First-principles data

S₄SeZn₅ (space group I4̄m2, #119) by the study of doping limits (r2SCAN, against HSE06's band edges) -> n-type doping limit below the conduction-band bottom 0.11 eV, p-type doping limit above the valence-band top -0.33 eV
P₄Se₄ (space group P2₁/c, #14), (0 2 1) surface by r2SCAN+rVV10 -> ionization potential 5.40 eV
O₁₂S₃Y₂ (space group R3̄c, #167) by r2SCAN -> shear modulus 19 GPa, Young's modulus 49 GPa
KLiTe (space group P4/nmm) by HSE06+D3 -> calculated least direct gap 3.67 eV, calculated band gap with spin-orbit coupling 3.40 eV, density 3.53 g/cm³, energy above competing phases -69 meV/atom
Bi₃Hf₄Te (space group Pmmn, #59) by r2SCAN -> bulk modulus 37 GPa
Ba8InCr7F40 (space group P1) by r2SCAN+U (remark: the magnetic order is undecided) -> net magnetic moment 0.05 μB per atom
Ba₄S₁₁Sb₄ (space group Pnnm, #58) by PBE0 -> band gap by PBE0 2.74 eV
Be₂GeP₄Si (space group I4̄, #82) by r2SCAN+rVV10 -> calculated band gap 1.05 eV